Relaxed structures from a DFT study of a free-standing (100) film of 6 cation layers cut from polar orthorhombic (Pca21) Hf0.5Zr0.5O2; polar axis c, Hf and Zr in alternate planes, 1×2 cell, bare, doped with 2 Lu for Hf and 1 O vacancy per 51 Å² cell

They can include metastable forms, forms that only their symmetry keeps from distorting, and reference structures, such as a clean host or a free molecule. Many lattices were held, and may come from another functional. Learned potentials proposed many of the starting structures, and made any amorphous part.

A film (10 Hf, 2 Lu, 47 O and 12 Zr atoms), relaxed in r2SCAN+rVV10:
71
Lattice="5.0387 0 0 0 10.1229 0 0 0 29.3" pbc="T T F"
O 2.47 2.366 7.003
O 2.464 7.419 7.006
O 5.012 0.019 7.16
O 5.009 5.077 7.173
Zr 1.269 3.669 7.904
Zr 1.265 8.731 7.899
Hf 3.712 1.194 8.117
Hf 3.707 6.254 8.125
O 4.815 2.736 8.791
O 4.808 7.8 8.782
O 2.393 9.991 9.035
O 2.389 4.929 9.052
O 2.406 2.391 9.602
O 2.402 7.451 9.608
O 4.785 0.289 9.883
O 4.779 5.357 9.901
Zr 3.711 3.673 10.532
Zr 3.713 8.734 10.526
Hf 1.311 1.149 10.817
Hf 1.312 6.21 10.831
O 0.296 2.864 11.421
O 0.297 7.925 11.412
O 2.659 4.94 11.831
O 2.657 10.003 11.806
O 2.67 2.4 12.178
O 2.668 7.457 12.19
O 0.278 0.36 12.55
O 0.28 5.427 12.577
Zr 1.319 3.659 13.174
Zr 1.314 8.719 13.167
Hf 3.684 1.129 13.466
Hf 3.673 6.185 13.488
O 4.692 7.942 14.037
O 4.701 2.887 14.052
O 2.332 4.928 14.526
O 2.345 9.991 14.476
O 2.339 2.385 14.786
O 2.325 7.438 14.809
O 4.732 0.355 15.179
O 4.717 5.435 15.224
Zr 3.705 3.654 15.814
Zr 3.708 8.702 15.79
Hf 1.321 1.122 16.093
Hf 1.321 6.165 16.149
O 0.309 2.862 16.695
O 0.325 7.924 16.688
O 2.684 10.001 17.076
O 2.676 4.929 17.185
O 2.695 2.397 17.412
O 2.725 7.442 17.449
O 0.278 0.291 17.797
O 0.254 5.389 17.873
Zr 1.359 8.704 18.408
Zr 1.364 3.679 18.478
Hf 3.689 1.107 18.672
Hf 3.634 6.133 18.844
O 4.869 2.709 19.385
O 4.965 7.712 19.5
O 2.355 10.018 19.623
O 2.232 4.952 19.842
O 2.436 2.352 20.055
O 2.503 7.549 20.095
O 4.726 0.268 20.434
O 4.576 5.309 20.539
Lu 3.895 3.501 21.061
Lu 0.933 6.616 21.087
Zr 1.269 1.175 21.233
Zr 3.605 8.911 21.201
O 0.366 2.626 22.187
O 4.798 7.822 22.271
O 2.39 10.063 22.297

A film (10 Hf, 2 Lu, 47 O and 12 Zr atoms), relaxed in r2SCAN+rVV10:
71
Lattice="5.0387 0 0 0 10.1229 0 0 0 29.4" pbc="T T F"
O 2.504 2.358 7.003
O 2.504 7.418 6.994
O 0.01 0.014 7.162
O 0.008 5.072 7.158
Zr 1.304 3.665 7.899
Zr 1.307 8.725 7.896
Hf 3.749 1.188 8.116
Hf 3.747 6.25 8.11
O 4.849 2.733 8.784
O 4.848 7.793 8.776
O 2.426 4.929 9.038
O 2.429 9.989 9.037
O 2.44 2.389 9.605
O 2.439 7.451 9.592
O 4.82 0.287 9.886
O 4.819 5.347 9.88
Zr 3.75 3.671 10.525
Zr 3.749 8.731 10.521
Hf 1.348 1.144 10.819
Hf 1.349 6.205 10.81
O 0.325 2.854 11.415
O 0.333 7.919 11.403
O 2.688 4.934 11.809
O 2.69 9.995 11.807
O 2.695 2.39 12.191
O 2.702 7.451 12.169
O 0.308 5.416 12.547
O 0.309 0.357 12.56
Zr 1.337 3.653 13.165
Zr 1.348 8.713 13.158
Hf 3.718 1.127 13.478
Hf 3.711 6.182 13.463
O 4.724 2.881 14.047
O 4.724 7.942 14.025
O 2.364 4.927 14.484
O 2.374 9.99 14.483
O 2.355 2.379 14.814
O 2.357 7.438 14.778
O 4.76 0.361 15.216
O 4.75 5.417 15.19
Zr 3.712 3.654 15.811
Zr 3.723 8.712 15.782
Hf 1.363 1.108 16.13
Hf 1.355 6.16 16.098
O 0.312 2.847 16.71
O 0.351 7.939 16.666
O 2.692 4.923 17.105
O 2.706 9.984 17.103
O 2.732 7.439 17.412
O 2.698 2.37 17.469
O 0.296 5.391 17.816
O 0.324 0.358 17.91
Zr 1.378 8.697 18.4
Zr 1.292 3.611 18.461
Hf 3.731 6.196 18.73
Hf 3.746 1.176 18.81
O 4.876 7.862 19.377
O 4.747 2.859 19.456
O 2.323 4.966 19.644
O 2.432 9.94 19.686
O 2.306 2.375 20.152
O 2.471 7.442 20.152
O 4.686 5.407 20.465
O 4.664 0.401 20.671
Lu 3.421 3.899 21.057
Zr 3.793 8.732 21.191
Lu 1.515 0.814 21.267
Zr 1.189 6.302 21.288
O 0.088 7.681 22.207
O 2.092 4.909 22.316
O 2.576 9.633 22.406

A film (10 Hf, 2 Lu, 47 O and 12 Zr atoms), relaxed in r2SCAN+rVV10:
71
Lattice="5.0387 0 0 0 10.1229 0 0 0 29.6" pbc="T T F"
O 4.837 0.902 7.009
O 4.839 5.968 7.031
O 2.319 3.225 7.238
O 2.317 8.278 7.253
Zr 1.089 4.725 7.902
Zr 1.083 9.788 7.893
Hf 3.64 2.055 8.172
Hf 3.637 7.112 8.192
O 4.877 3.509 8.761
O 4.876 8.571 8.767
O 2.525 0.522 9.086
O 2.523 5.583 9.102
O 0.027 0.888 9.629
O 0.025 5.946 9.661
O 2.73 2.9 9.99
O 2.732 7.955 10.018
Zr 3.956 9.526 10.542
Zr 3.951 4.458 10.557
Hf 1.442 1.672 10.906
Hf 1.444 6.726 10.934
O 0.224 3.218 11.417
O 0.216 8.272 11.429
O 2.506 0.129 11.873
O 2.512 5.192 11.89
O 5.005 0.559 12.245
O 5.005 5.616 12.3
O 2.295 2.517 12.687
O 2.284 7.56 12.741
Zr 1.054 4.073 13.231
Zr 1.039 9.138 13.211
Hf 3.565 1.255 13.591
Hf 3.563 6.302 13.644
O 4.78 2.822 14.074
O 4.783 7.872 14.108
O 2.492 4.781 14.606
O 2.498 9.837 14.578
O 0.002 0.165 14.878
O 0.009 5.218 14.974
O 2.718 2.106 15.351
O 2.729 7.142 15.46
Zr 3.964 3.65 15.905
Zr 3.959 8.735 15.871
Hf 1.436 0.857 16.256
Hf 1.453 5.874 16.354
O 0.243 2.42 16.743
O 0.201 7.438 16.805
O 2.553 4.371 17.289
O 2.474 9.413 17.251
O 4.962 9.885 17.508
O 0.004 4.786 17.656
O 2.312 1.713 17.984
O 2.263 6.701 18.25
Zr 0.998 8.355 18.526
Zr 1.092 3.232 18.628
Hf 3.506 0.4 18.917
Hf 3.626 5.418 19.031
O 4.788 1.935 19.392
O 4.966 6.946 19.577
O 2.452 8.946 19.875
O 2.458 4.039 19.95
O 4.958 9.507 20.145
O 5.008 4.352 20.334
O 2.558 1.273 20.613
Lu 1.064 5.977 21.094
O 3.098 6.262 21.145
Lu 3.992 2.676 21.154
Zr 3.804 8.143 21.357
Zr 1.331 0.042 21.618
O 0.566 7.765 22.11
O 0.277 1.532 22.304
O 2.878 9.344 22.591

A film (10 Hf, 2 Lu, 47 O and 12 Zr atoms), relaxed in r2SCAN+rVV10:
71
Lattice="5.0387 0 0 0 10.1229 0 0 0 29.3" pbc="T T F"
O 2.532 2.353 7.022
O 2.539 7.43 7.022
O 0.039 0.015 7.196
O 0.041 5.08 7.178
Zr 1.334 3.666 7.915
Zr 1.337 8.728 7.927
Hf 3.775 1.192 8.145
Hf 3.78 6.253 8.135
O 4.872 2.741 8.8
O 4.881 7.796 8.812
O 2.457 4.93 9.049
O 2.453 9.993 9.077
O 2.462 2.393 9.622
O 2.467 7.455 9.62
O 4.844 0.296 9.925
O 4.846 5.351 9.9
Zr 3.776 3.672 10.544
Zr 3.774 8.736 10.553
Hf 1.385 1.145 10.848
Hf 1.369 6.214 10.834
O 0.362 2.858 11.431
O 0.357 7.929 11.444
O 2.707 4.939 11.816
O 2.723 9.998 11.854
O 2.745 2.391 12.2
O 2.727 7.461 12.196
O 0.347 0.374 12.603
O 0.323 5.415 12.562
Zr 1.368 3.649 13.172
Zr 1.375 8.725 13.194
Hf 3.75 1.131 13.522
Hf 3.74 6.192 13.479
O 4.746 2.891 14.077
O 4.761 7.94 14.07
O 2.378 4.949 14.477
O 2.41 9.992 14.55
O 2.348 2.397 14.788
O 2.367 7.455 14.794
O 4.765 5.431 15.214
O 4.802 0.362 15.269
Zr 3.703 3.671 15.792
Zr 3.742 8.696 15.83
Hf 1.365 6.207 16.112
Hf 1.431 1.091 16.176
O 0.17 2.754 16.838
O 0.328 7.915 16.765
O 2.661 4.944 17.09
O 2.881 9.982 17.208
O 2.629 2.49 17.338
O 2.753 7.423 17.417
O 0.27 5.358 17.833
O 0.665 0.475 17.989
Zr 1.356 3.68 18.431
Lu 3.905 1.326 18.537
Lu 1.347 8.694 18.46
Zr 3.731 6.214 18.74
O 4.99 2.801 19.64
O 4.884 7.713 19.602
O 2.338 5.023 19.674
O 2.443 2.411 20.122
O 2.438 7.591 20.218
O 4.636 0.188 20.331
O 4.727 5.268 20.557
Hf 0.938 1.443 21.103
Zr 3.578 3.798 21.244
Zr 3.813 8.732 21.213
Hf 1.185 6.323 21.251
O 2.2 10.059 21.591
O 4.834 2.571 22.258
O 2.304 5.018 22.25
O 0.021 7.615 22.278

A film (10 Hf, 2 Lu, 47 O and 12 Zr atoms), relaxed in r2SCAN+rVV10:
71
Lattice="5.0387 0 0 0 10.1229 0 0 0 29.5" pbc="T T F"
O 2.523 2.326 7.024
O 2.522 7.391 7.023
O 0.027 5.047 7.186
O 0.027 10.105 7.192
Zr 1.324 3.635 7.919
Zr 1.323 8.694 7.927
Hf 3.764 1.159 8.144
Hf 3.764 6.221 8.14
O 4.866 2.706 8.805
O 4.86 7.767 8.814
O 2.444 4.897 9.06
O 2.444 9.959 9.068
O 2.458 2.358 9.626
O 2.444 7.424 9.621
O 4.834 0.26 9.918
O 4.833 5.322 9.91
Zr 3.77 3.639 10.549
Zr 3.758 8.701 10.552
Hf 1.363 1.117 10.847
Hf 1.36 6.177 10.843
O 0.358 2.836 11.433
O 0.336 7.884 11.456
O 2.705 4.909 11.829
O 2.701 9.967 11.845
O 2.734 2.364 12.209
O 2.729 7.433 12.189
O 0.321 0.328 12.585
O 0.322 5.39 12.584
Zr 1.381 3.629 13.187
Zr 1.357 8.682 13.186
Hf 3.73 1.087 13.512
Hf 3.723 6.161 13.496
O 4.781 2.83 14.072
O 4.733 7.915 14.124
O 2.393 4.899 14.505
O 2.377 9.964 14.526
O 2.408 2.355 14.822
O 2.302 7.419 14.752
O 4.78 0.324 15.246
O 4.761 5.409 15.226
Zr 3.791 3.619 15.808
Zr 3.682 8.665 15.815
Hf 1.353 1.132 16.148
Hf 1.37 6.143 16.162
O 0.435 2.912 16.725
O 0.084 7.756 17.012
O 2.784 4.913 17.088
O 2.603 7.469 17.24
O 2.714 10.011 17.169
O 2.828 2.396 17.477
O 0.286 0.42 17.856
O 0.487 5.333 17.933
Lu 1.433 8.805 18.396
Zr 1.526 3.685 18.481
Lu 3.785 6.293 18.527
Zr 3.748 1.141 18.837
O 0.025 2.691 19.539
O 2.606 5.002 19.714
O 2.265 0.064 19.815
O 2.583 7.631 19.926
O 2.576 2.537 20.211
O 4.751 0 20.614
O 4.948 5.725 20.791
Hf 1.081 1.456 21.162
Zr 3.917 3.903 21.2
Hf 1.792 6.177 21.288
Zr 3.067 9.152 21.45
O 0.012 2.692 22.233
O 2.568 4.718 22.334
O 2.199 0.455 22.417
O 2.237 7.684 22.477

A film (10 Hf, 2 Lu, 47 O and 12 Zr atoms), relaxed in r2SCAN+rVV10:
71
Lattice="5.0387 0 0 0 10.1229 0 0 0 29.2" pbc="T T F"
O 2.46 2.407 7.011
O 2.438 7.439 6.976
O 4.992 0.044 7.128
O 4.976 5.081 7.136
Zr 1.243 3.704 7.9
Zr 1.245 8.757 7.874
Hf 3.706 1.216 8.102
Hf 3.685 6.274 8.088
O 4.825 2.736 8.813
O 4.794 7.806 8.752
O 2.366 4.963 9.037
O 2.385 10.018 8.994
O 2.408 2.418 9.624
O 2.379 7.482 9.575
O 4.79 0.278 9.84
O 4.772 5.348 9.841
Zr 3.712 3.697 10.539
Zr 3.688 8.758 10.502
Hf 1.283 1.168 10.798
Hf 1.292 6.22 10.783
O 0.243 7.898 11.399
O 0.244 2.834 11.469
O 2.628 4.96 11.804
O 2.617 10.024 11.757
O 2.642 2.427 12.223
O 2.626 7.482 12.155
O 0.223 0.33 12.497
O 0.229 5.375 12.477
Zr 1.265 8.728 13.136
Zr 1.285 3.671 13.199
Hf 3.648 6.174 13.413
Hf 3.685 1.148 13.472
O 4.693 7.867 14.043
O 4.786 2.781 14.184
O 2.348 9.999 14.409
O 2.345 4.928 14.514
O 2.371 2.408 14.845
O 2.272 7.447 14.765
O 4.754 5.341 15.01
O 4.775 0.199 15.104
Zr 3.67 8.662 15.758
Zr 3.773 3.726 15.908
Hf 1.328 1.076 16.017
Hf 1.293 6.109 16.081
O 0.037 2.449 16.907
O 5.029 7.561 16.868
O 2.645 9.975 16.993
O 2.57 4.924 17.218
O 2.578 2.336 17.403
O 0.071 4.951 17.394
O 2.478 7.481 17.363
O 0.222 0.013 17.687
Lu 1.216 3.566 18.435
Lu 3.918 6.326 18.391
Zr 3.805 1.165 18.474
Zr 1.391 8.755 18.531
O 0.033 2.285 19.634
O 0.182 7.479 19.568
O 2.66 9.992 19.576
O 2.595 2.49 20.145
O 0.087 4.904 20.101
O 2.64 7.383 20.153
O 0.17 9.911 20.414
Hf 1.402 1.143 21.149
Zr 4.042 3.514 21.135
Hf 1.174 6.33 21.066
Zr 3.833 8.734 21.202
O 2.599 4.933 21.562
O 0.224 2.379 22.224
O 0.011 7.433 22.207
O 2.646 10.044 22.159

A film (10 Hf, 2 Lu, 47 O and 12 Zr atoms), relaxed in r2SCAN+rVV10:
71
Lattice="5.0387 0 0 0 10.1229 0 0 0 29.4" pbc="T T F"
O 4.861 0.728 6.998
O 4.856 5.776 7.004
O 2.346 3.064 7.196
O 2.34 8.115 7.193
Zr 1.1 4.536 7.886
Zr 1.1 9.599 7.874
Hf 3.648 1.882 8.143
Hf 3.645 6.94 8.143
O 4.895 8.377 8.747
O 4.903 3.309 8.77
O 2.526 0.368 9.05
O 2.524 5.428 9.069
O 0.021 0.699 9.627
O 0.02 5.758 9.63
O 2.697 2.761 9.931
O 2.703 7.817 9.931
Zr 3.955 4.276 10.537
Zr 3.955 9.338 10.527
Hf 1.446 1.512 10.873
Hf 1.451 6.567 10.875
O 0.201 8.08 11.422
O 0.18 3.007 11.455
O 2.52 10.12 11.825
O 2.516 5.049 11.854
O 5.023 5.433 12.246
O 5.033 0.372 12.256
O 2.368 2.407 12.609
O 2.363 7.457 12.614
Zr 1.065 3.903 13.211
Zr 1.074 8.959 13.193
Hf 3.587 1.126 13.558
Hf 3.577 6.16 13.571
O 4.865 7.66 14.126
O 4.896 2.589 14.181
O 2.512 9.748 14.504
O 2.499 4.669 14.571
O 5.024 5.049 14.86
O 5.033 10.091 14.909
O 2.629 2.053 15.241
O 2.621 7.114 15.268
Zr 3.973 3.502 15.903
Zr 3.967 8.547 15.859
Hf 1.454 0.738 16.198
Hf 1.425 5.797 16.234
O 4.955 7.125 16.934
O 5.034 2.046 16.986
O 2.597 9.409 17.128
O 2.657 4.441 17.259
O 0.13 4.573 17.372
O 0.12 9.65 17.595
O 2.421 1.741 17.779
O 2.191 6.812 17.97
Lu 3.99 5.908 18.474
Zr 3.882 0.746 18.625
Lu 1.211 3.222 18.552
Zr 1.34 8.419 18.77
O 4.923 2.079 19.733
O 2.555 9.782 19.728
O 4.959 7.272 19.755
O 0.003 4.678 20.163
O 2.426 2.359 20.386
O 0.05 9.736 20.417
O 2.362 7.365 20.549
Hf 1.283 0.957 21.276
Zr 3.918 3.338 21.263
Hf 1 6.14 21.255
Zr 3.718 8.582 21.391
O 2.509 4.799 21.696
O 0.073 2.168 22.342
O 2.539 9.928 22.321
O 4.896 7.261 22.402

A film (10 Hf, 2 Lu, 47 O and 12 Zr atoms), relaxed in r2SCAN+rVV10:
71
Lattice="5.0387 0 0 0 10.1229 0 0 0 29.3" pbc="T T F"
O 4.899 5.289 7.019
O 2.371 7.681 7.027
O 4.932 0.312 7.052
O 2.529 2.755 7.355
Zr 1.148 9.091 7.861
Zr 1.158 4.12 7.981
Hf 3.648 6.523 8.04
Hf 3.766 1.456 8.243
O 4.878 7.907 8.708
O 2.399 0.111 8.983
O 0.131 2.748 8.979
O 2.587 5.072 9.118
O 0.09 5.321 9.624
O 4.927 0.181 9.65
O 2.556 7.571 9.665
O 2.941 2.333 10.24
Zr 3.85 8.837 10.599
Hf 1.304 1.145 10.694
Zr 4.113 3.921 10.711
Hf 1.514 6.225 10.806
O 0.322 7.814 11.356
O 0.538 2.771 11.581
O 2.624 10.099 11.762
O 2.651 4.833 11.884
O 0.114 5.344 12.244
O 2.678 7.456 12.225
O 0.193 0.149 12.281
Zr 1.297 8.734 13.14
Lu 1.132 3.824 13.417
Lu 3.698 1.041 13.47
Zr 3.708 6.15 13.502
O 4.339 2.978 13.885
O 4.765 7.865 14.043
O 2.274 9.906 14.52
O 2.438 4.979 14.611
O 2.154 2.328 14.751
O 2.397 7.408 14.859
O 4.935 5.228 15.042
O 4.739 0.271 15.136
Zr 3.629 3.547 15.754
Zr 3.701 8.683 15.818
Hf 1.316 1.018 16.095
Hf 1.376 6.122 16.143
O 0.241 2.766 16.636
O 0.273 7.825 16.691
O 2.697 4.851 17.135
O 2.659 9.911 17.123
O 2.611 2.281 17.452
O 2.633 7.359 17.538
O 0.225 0.209 17.792
O 0.254 5.292 17.793
Zr 1.251 3.573 18.428
Zr 1.252 8.634 18.475
Hf 3.663 1.01 18.732
Hf 3.677 6.054 18.76
O 4.757 2.654 19.343
O 4.786 7.684 19.394
O 2.337 4.808 19.69
O 2.363 9.873 19.69
O 2.395 2.242 20.231
O 2.416 7.301 20.282
O 4.806 0.038 20.422
O 4.783 5.107 20.445
Zr 3.701 3.563 21.191
Zr 3.722 8.626 21.21
Hf 1.275 0.962 21.304
Hf 1.268 6.022 21.317
O 0.007 2.368 22.069
O 0.019 7.435 22.105
O 2.446 4.758 22.281
O 2.462 9.841 22.28

A film (10 Hf, 2 Lu, 47 O and 12 Zr atoms), relaxed in r2SCAN+rVV10:
71
Lattice="5.0387 0 0 0 10.1229 0 0 0 29.3" pbc="T T F"
O 2.375 7.614 7.012
O 4.991 0.255 7.113
O 4.923 5.214 7.051
O 2.599 2.728 7.426
Zr 1.188 9.004 7.925
Zr 1.185 4.058 8.036
Hf 3.652 6.461 8.03
Hf 3.823 1.394 8.298
O 4.841 7.854 8.722
O 2.431 0.08 9.014
O 0.217 2.659 9.077
O 2.599 5.047 9.153
O 0.097 5.268 9.646
O 2.47 7.57 9.61
O 4.961 0.111 9.703
O 2.998 2.291 10.302
Zr 3.797 8.782 10.595
Hf 1.308 1.148 10.724
Zr 4.133 3.896 10.762
Hf 1.514 6.206 10.827
O 0.241 7.743 11.401
O 0.607 2.784 11.683
O 2.645 10.092 11.772
O 2.649 4.777 11.906
O 2.629 7.481 12.157
O 0.229 0.183 12.312
O 0.169 5.272 12.258
Zr 1.307 8.748 13.139
Lu 3.708 1.036 13.47
Zr 1.107 3.91 13.489
Lu 3.733 6.241 13.491
O 4.453 2.951 13.939
O 4.762 8.021 14.09
O 2.258 9.946 14.534
O 2.443 4.951 14.629
O 2.166 2.382 14.688
O 2.376 7.441 14.883
O 5.009 5.175 15.027
O 4.699 0.365 15.2
Zr 3.648 3.571 15.786
Zr 3.707 8.709 15.827
Hf 1.326 1.051 16.088
Hf 1.4 6.148 16.159
O 0.287 2.812 16.645
O 0.257 7.821 16.726
O 2.74 4.889 17.146
O 2.658 9.944 17.138
O 2.649 2.316 17.428
O 2.639 7.387 17.563
O 0.243 0.241 17.795
O 0.281 5.311 17.808
Zr 1.275 3.597 18.44
Zr 1.263 8.667 18.484
Hf 3.678 1.031 18.731
Hf 3.705 6.089 18.774
O 4.771 2.681 19.339
O 4.815 7.707 19.423
O 2.363 4.839 19.696
O 2.387 9.896 19.701
O 2.406 2.271 20.215
O 2.448 7.326 20.31
O 4.83 0.064 20.422
O 4.807 5.131 20.458
Zr 3.717 3.59 21.19
Zr 3.75 8.653 21.227
Hf 1.297 0.989 21.303
Hf 1.289 6.049 21.331
O 0.025 2.393 22.065
O 0.045 7.462 22.125
O 2.464 4.776 22.288
O 2.488 9.879 22.288

A film (10 Hf, 2 Lu, 47 O and 12 Zr atoms), relaxed in r2SCAN+rVV10:
71
Lattice="5.0387 0 0 0 10.1229 0 0 0 29.3" pbc="T T F"
O 4.882 5.289 7
O 2.337 7.653 7.002
O 4.945 0.284 7.13
O 2.508 2.736 7.361
Zr 1.163 9.041 7.917
Zr 1.148 4.115 7.965
Hf 3.63 6.508 8.019
Hf 3.75 1.442 8.276
O 4.791 7.936 8.716
O 2.384 0.099 9.047
O 0.088 2.781 8.954
O 2.567 5.08 9.113
O 0.06 5.365 9.604
O 2.444 7.606 9.603
O 4.893 0.216 9.748
O 2.904 2.36 10.215
Zr 3.776 8.813 10.585
Hf 1.296 1.171 10.748
Zr 4.074 3.948 10.665
Hf 1.476 6.255 10.812
O 0.289 7.862 11.349
O 0.521 2.845 11.535
O 2.672 0.054 11.844
O 2.62 4.819 11.877
O 2.713 7.435 12.149
O 0.095 5.362 12.25
O 0.215 0.316 12.402
Lu 1.298 8.721 13.178
Lu 1.134 3.839 13.39
Zr 3.69 6.187 13.478
Zr 3.751 0.966 13.56
O 4.413 2.813 13.908
O 4.686 7.828 14.117
O 2.48 4.94 14.601
O 2.381 9.921 14.603
O 2.205 2.304 14.74
O 2.338 7.376 14.874
O 4.967 5.131 15.012
O 4.801 0.219 15.151
Zr 3.656 3.54 15.768
Zr 3.692 8.595 15.84
Hf 1.376 0.994 16.128
Hf 1.365 6.072 16.134
O 0.271 2.73 16.634
O 0.278 7.769 16.735
O 2.693 4.816 17.133
O 2.699 9.877 17.169
O 2.643 2.252 17.459
O 2.648 7.32 17.538
O 0.263 0.185 17.809
O 0.243 5.235 17.787
Zr 1.263 3.534 18.433
Zr 1.269 8.596 18.491
Hf 3.684 0.964 18.749
Hf 3.69 6.024 18.768
O 4.768 2.621 19.349
O 4.802 7.646 19.415
O 2.344 4.779 19.688
O 2.378 9.837 19.717
O 2.405 2.208 20.235
O 2.426 7.271 20.289
O 4.82 0.002 20.436
O 4.791 5.074 20.45
Zr 3.71 3.53 21.194
Zr 3.731 8.594 21.226
Hf 1.29 0.928 21.316
Hf 1.273 5.992 21.321
O 0.016 2.335 22.074
O 0.028 7.4 22.12
O 2.451 4.725 22.281
O 2.476 9.811 22.3
